DFT results

1. gaseous IrO2Br2⁺, singlet, cation of: dibromodioxoiridium: PBE0-D3(BJ)//ωB97X-D3(BJ) Eel(S = 1) − Eel(S = 0) 0.27 eV
2. Al2Sc in Fd-3m, Al-Sc divacancy: RPBE + transition-state theory with r2SCAN vibrations (remark: the same calculation in r2SCAN missed its lab check on diffusion in compounds) log10(D_defect / cm² s⁻¹) at 300 °C -9.1